Simulation summary

[r²SCAN] low-density a-InGaZnO4 model with ρ = 5.24 g·cm⁻³, O atom (bonded to 2 In and 1 Zn at 1.94 to 2.23 Å), undefected host, quenched structure no. 4 (remark: such values missed their lab check; a learned potential made the glass): quadrupole coupling C_Q of ¹⁷O = 4.47 MHz, field-gradient asymmetry η = 0.78
[r²SCAN] a Si dangling bond (backed by three C) near the interface of nitrided SiO2 on the polar faces of 4H-SiC, 0.7 Å into the 4H-SiC from interface 1, the Si face, (0001), of 4H-SiC against nitrided SiO2, total charge 0, reaction: Si• + H2 → Si-H + H (remark: one path at one site in one model; the end was held apart, and is no minimum; the same calculation in HSE06 missed its lab check): energy of the final state relative to the neutral dangling bond alone and H2 in the gas = 0.76 eV
[r2SCAN+rVV10] non-crystalline Si2N2O, reaction Si-N + HF → Si-F + H-N of one molecule with one Si-N bond, attack at Si bearing 2 O and 2 N, one 1.75 Å bond chosen as representative, leaving N attached to 3 Si with its other bonds 131° and 132° from it (remark: a learned potential made the glass): zero-point correction to the energy of the molecule beside the bond before it reacts (relative to the free gas and the empty glass) = 0.07 eV, zero-point correction to the reaction energy (from the free gas and the empty glass) = 0.14 eV
[r²SCAN] amorphous In-Ga-O with In:Ga = 2:1, O atom (bonded to 3 In and 1 Ga; 2.60 Å from the defect) at an O vacancy holding two H (charge +2; as one H on metal and a hydroxyl; the missing O was bonded to 3 In and 1 Ga; nearest metals In at 2.1 Å, Ga at 2.1 Å, In at 2.4 Å, In at 2.6 Å and In at 3.3 Å) (remark: not checked against measurements; a learned potential made the glass; without the cell's charged background, about 0.2 eV higher per unit of positive charge; with the core hole its sign may differ): initial-state O 1s binding-energy shift (relative to its element's mean in the defect-free film) = 0.40 eV, initial-state O 1s binding-energy shift (relative to the same atom without the defect) = 0.01 eV
[ωB97M-V//r2SCAN+rVV10] methylated a-SiO2 (SiOCH model) with 2.8 Si-CH3 and 1.4 OH per nm², reaction O-H* + MoO2Cl2 → O-MoO2Cl* + HCl at a full inhibitor layer of butylphosphonic acid (bound by BuPO3H2 + OH* → PC4H10O3* + H2O; 0.7 per nm²), 1.45 nm² supercell (remark: not checked against measurements; one patch of a glass that a learned potential made; the separated products may be too high; the slab may have a lower form): reaction energy (from the separated reactants to the separated products) = 0.42 eV
[r²SCAN] amorphous In-Ga-Zn oxide (In:Ga:Zn = 1:4:1), O atom (neighbours Ga at 1.85 Å (which has 4 O), Zn at 1.93 Å (3 O), Ga at 2.01 Å (4 O); 2.54 Å from the defect) at an O vacancy holding one H (charge 0; as H on metal; the missing O was bonded to 2 Ga and 1 Zn; nearest metals Ga at 1.8 Å, Ga at 2.0 Å, Zn at 2.1 Å, Ga at 2.9 Å and Ga at 3.6 Å) (remark: a learned potential made the glass; it may ionize in a larger cell; this form is never the stable one in HSE06): net s spin on the atom (in its PAW sphere) = 0.012 electrons, net p spin on the atom (in its PAW sphere) = 0.030 electrons
[r2SCAN-D4//ωB97X-D3(BJ)] gas-phase dissociative electron attachment e⁻ + Ir(CO)(NH3) → Ir(NH3)⁻ (as loosely held pieces) + CO (remark: not checked against measurements): thermochemical threshold energy at 0 K = 3.01 eV
[r²SCAN] amorphous In-Ga-Zn oxide (In:Ga:Zn = 3:2:1), Ga atom (bonded to 4 O; 3.02 Å from the defect) at an O vacancy (charge +2; the missing O was bonded to 2 In and 1 Ga; nearest metals In at 2.0 Å, In at 2.4 Å, Ga at 2.6 Å, Ga at 3.0 Å and Ga at 3.4 Å) (remark: such values missed their lab check; a learned potential made the glass): quadrupole coupling C_Q of ⁷¹Ga = -11.9 MHz, field-gradient asymmetry η = 0.38
[r2SCAN+rVV10] theta-Al2O3 (100) slab model (space group C2/m, 6 cation layers, no substrate), 2×1 slab with H2O adsorbed on both sides, 1 per 33 Å² on each, indexed to a 11.8 × 2.9 × 5.6 Å cell (remark: this method missed its lab check): surface energy (mean of both faces, relative to the crystal and free H2O at 0 K) = 0.6 J/m2, energy change from the bare film (per H2O taken up, negative if favorable) = -0.804 eV
[HSE] zinc-blende AlAs in F-43m, C on As's site, with the pure elements as reservoirs (remark: not checked against measurements): formation energy with Fermi level in mid gap = 2.11 eV, most stable charge with Fermi level in mid gap = -1 e, formation energy with Fermi level at valence band top (charge -1) = 3.15 eV
[r2SCAN+rVV10] HfCp(NMe2)3 adsorbed on bare monoclinic ZrO2(-111), coverage 0.75 per nm², intact: largest change in C-N bond length on adsorption = 0.026 Å
[r2SCAN on r2SCAN+rVV10 geometries] bare Cu(111) slab, surface Cu atom (bonded to 9 Cu, and to Ga of the adsorbate; level with the adsorbate-free surface's top heavy atom; one of 3 alike) beside intact adsorbed GaMe, θ = 1.14 nm⁻²: Bader charge of Cu (ground state) = -0.11 e, Bader charge of Cu (with the core hole, counting its charge) = 0.39 e
[GGA-PBEsol] gallium mononitride (GaN), O_{i}, charge state q = 0 (remark: rough, as an atom is too loosely held to be harmonic): on-site force constant of O (softest direction) = 2.0 eV/Å², on-site force constant of O (intermediate direction) = 17.0 eV/Å², on-site force constant of O (stiffest direction) = 39.2 eV/Å²
[r2SCAN+rVV10//rev-vdW-DF2] SiFI3 adsorbed on Si-terminated C49-TiSi2(021) (axes a < c < b) (remark: the same calculation in rev-vdW-DF2 missed its lab check on binding energies; some starts fell apart, so it may be short-lived): harmonic free energy of adsorption at 10 Pa (200 °C) = 0.78 eV, harmonic free energy of adsorption at 10 Pa (300 °C) = 1.05 eV, harmonic free energy of adsorption at 10 Pa (400 °C) = 1.31 eV
[HSE06-D3(BJ)//r2SCAN+rVV10] otherwise H-covered Si(110), reaction H2S(g) → SH* + H* (dissociative adsorption) at two bonded surface atoms (bare Si and bare Si), 1.25 nm² cell (remark: r2SCAN+rVV10 missed its lab check on barriers): activation barrier (from the adsorbed state) = 0.20 eV, transition-state energy (relative to the separated reactants) = -0.77 eV, reverse barrier = 2.03 eV
[r²SCAN] the Rh vacancy on Rh/Si-terminated MnP-type RhSi(010), ideal cut (remark: this method missed its lab check on pure metals' adatoms; a lower path may exist): migration barrier (across [100]) = 2.75 eV, activation energy of diffusion, formation plus migration (across [100], stoichiometric crystal at 300 °C) = 3.54 eV